With r2SCAN meta-GGA, we obtain for PdLaSi in #14 a states at the Fermi level of 0.39 per eV per atom.